Computed values

Mo(C6H6)(CO)3* dissociation into Mo(CO)3* and C6H6* on O-precovered Mo(110) (11.4 O/nm²), 1.75 nm² cell; harmonic transition-state theory on RPBE//rev-vdW-DF2 (remark: the layer has a lower arrangement that the search missed; the surface itself rearranges; the layer rearranges into a higher form than its reference, and a lower one may exist; only an estimate, as no saddle converged); log10 of the reactive sticking coefficient at 300 °C, neglecting site blocking by the layer -40.2
reaction chd* → cyclo[CH2CHCHCHCHCH]* + H* on Ru(0001) precovered with 1.9 (EtCp) per nm², 1.59 nm² cell, chd: 1,3-cyclohexadiene; harmonic transition-state theory on RPBE//rev-vdW-DF2 (remark: any barrier to entering the layer is left out; may be too fast, as any rise to the separated fragments isn't counted); log10 of the reactive sticking coefficient at 300 °C, neglecting site blocking by the layer -8.4
the reaction SiH4* → SiH3* + H* on Rh(111) precovered with 1.3 acac per nm², 1.57 nm² cell, acac: acetylacetonate; harmonic transition-state theory on RPBE//rev-vdW-DF2 (remark: the path may rise further; only an estimate, as no saddle converged; further bonds break past the saddle); log10 of the reactive sticking coefficient at 300 °C, neglecting site blocking by the layer -3.6
SiH3Cl* dissociation to SiH2Cl* + H* over Si-precovered, Si-terminated tetragonal MoSi2(112) (16.9 adatoms/nm²), 1.24 nm² cell; harmonic transition-state theory on rev-vdW-DF2 (remark: this method missed its lab check on clean surfaces' barriers; the layer has a lower arrangement that the search missed; the surface itself rearranges; counts from the reactant's rearranged layer); log10 of the fraction of gas-phase collisions with the surface that lead to reaction at 300 °C -2.7
reaction Ir(EtCp)(cod)* → Ir(cyclo[CCH2CH2CHCHCH2CH2CH])(EtCp)* + H* on Ir(111) precovered with 5.6 NH per nm², 1.61 nm² cell, cod: 1,5-cyclooctadiene; harmonic transition-state theory on RPBE//rev-vdW-DF2 (remark: the layer has a lower arrangement that the search missed; the layer rearranges into a higher form than its reference, and a lower one may exist; the search may have missed a lower arrangement of the layer; any barrier to entering the layer is left out; may be too fast, as any rise to the separated fragments isn't counted); log10 of the reactive sticking coefficient at 300 °C, neglecting site blocking by the layer -25.9
the reaction Al(C2H5)3* → Al(C2H5)2* + C2H5* on Al-terminated θ-CuAl2(001) precovered with 8.2 Cl per nm², 1.46 nm² cell; harmonic transition-state theory on RPBE//rev-vdW-DF2 (remark: the surface itself rearranges; any barrier to entering the layer is left out; may be too fast, as any rise to the separated fragments isn't counted); log10 of the reactive sticking coefficient at 300 °C, neglecting site blocking by the layer -18.8